With r2SCAN meta-GGA, we obtain for ScNiPtGa in P-3m1 a resistivity–mean free path product along the worst axis of 20.8 ×10⁻¹⁶ Ω m².

With r2SCAN meta-GGA, we obtain for hexagonal AuSc4C2P in P-6m2, No. 187 a resistivity–mean free path product along the worst axis of 597 ×10⁻¹⁶ Ω m².

Calculations on orthorhombic Pt3Rh2Fe3 in Immm, No. 71 with r2SCAN meta-GGA yield a resistivity–mean free path product along the worst axis of 17.4 ×10⁻¹⁶ Ω m² and a transport spin polarization P_t of 23 %.

Calculations on monoclinic Pd2Mg3Y2 in C2/m, No. 12 with r2SCAN meta-GGA yield a resistivity–mean free path product along the worst axis of 27.6 ×10⁻¹⁶ Ω m².

Calculations on Ca2HfZrAs4 in P2/m with r2SCAN meta-GGA yield a resistivity–mean free path product along the worst axis of 93.6 ×10⁻¹⁶ Ω m².

Calculations on monoclinic Bi5GaPd4 in C2/m, No. 12 with r2SCAN meta-GGA yield a resistivity–mean free path product along the worst axis of 37.0 ×10⁻¹⁶ Ω m².

Calculations on tetragonal SnLa2O2 in I4/mmm, No. 139 with r2SCAN meta-GGA yield a resistivity–mean free path product along the worst axis of 232 ×10⁻¹⁶ Ω m².

Calculations on CrRh12Ir3 in P4/mmm with r2SCAN meta-GGA yield a resistivity–mean free path product along the worst axis of 7.18 ×10⁻¹⁶ Ω m² and a transport spin polarization P_t of 33 %.

With r2SCAN meta-GGA, we obtain for monoclinic Zn5Pd3Y2 in C2/c, No. 15 a resistivity–mean free path product along the worst axis of 29.6 ×10⁻¹⁶ Ω m².

Calculations on hexagonal Ir3ScB4 in P63/m, No. 176 with r2SCAN meta-GGA yield a resistivity–mean free path product along the worst axis of 61.2 ×10⁻¹⁶ Ω m².

Calculations on orthorhombic Ge2AsTe3 in Immm, No. 71 with r2SCAN+rVV10 yield a resistivity–mean free path product along the worst axis of 14.9 ×10⁻¹⁶ Ω m².

Calculations on rhombohedral Zn8NiSc3 in R3m, No. 160 with r2SCAN meta-GGA yield a resistivity–mean free path product along the worst axis of 19.6 ×10⁻¹⁶ Ω m².

Calculations on tetragonal Ag2BaSi2 in P4/nmm, No. 129 with r2SCAN meta-GGA yield a resistivity–mean free path product along the worst axis of 27.0 ×10⁻¹⁶ Ω m².

With r2SCAN meta-GGA, we obtain for Mn2TiGa in P4/mmm a resistivity–mean free path product along the worst axis of 24.6 ×10⁻¹⁶ Ω m² and a transport spin polarization P_t of 13 %.

With r2SCAN meta-GGA, we obtain for tetragonal Ti4N5 in I4/m, No. 87 a resistivity–mean free path product along the worst axis of 19.6 ×10⁻¹⁶ Ω m².

With r2SCAN meta-GGA, we obtain for orthorhombic PtPdB in Pmn21, No. 31 a resistivity–mean free path product along the worst axis of 22.3 ×10⁻¹⁶ Ω m².

Calculations on tetragonal Rh4ZrMg3 in P4/mmm, No. 123 with r2SCAN meta-GGA yield a resistivity–mean free path product along the worst axis of 13.4 ×10⁻¹⁶ Ω m².

Calculations on TiW in I4/mmm with r2SCAN meta-GGA yield a resistivity–mean free path product along the worst axis of 12.2 ×10⁻¹⁶ Ω m².

Calculations on FeRu6Ga5 in Cmmm with r2SCAN meta-GGA yield a resistivity–mean free path product along the worst axis of 14.7 ×10⁻¹⁶ Ω m².

With r2SCAN meta-GGA, we obtain for tetragonal ZnAuPtMn in P4mm, No. 99 a resistivity–mean free path product along the worst axis of 21.4 ×10⁻¹⁶ Ω m².

Calculations on orthorhombic Al5CuPdSr in Imm2, No. 44 with r2SCAN meta-GGA yield a resistivity–mean free path product along the worst axis of 19.0 ×10⁻¹⁶ Ω m².

Calculations on tetragonal Zn5CuZr in P4/mmm, No. 123 with r2SCAN meta-GGA yield a resistivity–mean free path product along the worst axis of 12.9 ×10⁻¹⁶ Ω m².

With r2SCAN meta-GGA, we obtain for Re3Pd in P63/mmc a resistivity–mean free path product along the worst axis of 18.0 ×10⁻¹⁶ Ω m².

With r2SCAN meta-GGA, we obtain for Ca4PdCu in C2/c a resistivity–mean free path product along the worst axis of 32.2 ×10⁻¹⁶ Ω m².

With r2SCAN meta-GGA, we obtain for orthorhombic In4Au2CaSr in Amm2, No. 38 a resistivity–mean free path product along the worst axis of 28.1 ×10⁻¹⁶ Ω m².

With r2SCAN meta-GGA, we obtain for orthorhombic Zn3Co3Mn2 in Pmmm, No. 47 a resistivity–mean free path product along the worst axis of 18.6 ×10⁻¹⁶ Ω m² and a transport spin polarization P_t of 76 %.

Calculations on CeCuPb in P63/mmc with r2SCAN meta-GGA yield a resistivity–mean free path product along the worst axis of 206 ×10⁻¹⁶ Ω m².

With r2SCAN meta-GGA, we obtain for orthorhombic SnZnAg6 in Amm2, No. 38 a resistivity–mean free path product along the worst axis of 12.5 ×10⁻¹⁶ Ω m².

Calculations on rhombohedral Y3C2 in R-3c, No. 167 with r2SCAN meta-GGA yield a resistivity–mean free path product along the worst axis of 95.1 ×10⁻¹⁶ Ω m² and a transport spin polarization P_t of 1 %.

Calculations on tetragonal CuMgSi in P4/nmm, No. 129 with r2SCAN meta-GGA yield a resistivity–mean free path product along the worst axis of 18.2 ×10⁻¹⁶ Ω m².

Calculations on tetragonal AuPdCaGe2 in I-4m2, No. 119 with r2SCAN meta-GGA yield a resistivity–mean free path product along the worst axis of 14.1 ×10⁻¹⁶ Ω m².

Calculations on Mg3NbPd4 in P4/mmm with r2SCAN meta-GGA yield a resistivity–mean free path product along the worst axis of 13.1 ×10⁻¹⁶ Ω m².